Calculations on the Σ13 (320)[001] symmetric tilt grain boundary in fluorite CoSi2 with r2SCAN (remark: a lower structure may exist; may depend on the cell's size) yield a nearest-neighbour Co–Co spacing (minimum) of 2.53 Å, a closest Co-Si approach of 2.21 Å and a nearest-neighbour Si–Si spacing (minimum) of 2.41 Å.

With rev-vdW-DF2, we obtain for Co3Si (space group P63/mmc) a shortest Co-Co interatomic distance of 2.426 Å and a d_min(Co-Si) of 2.428 Å.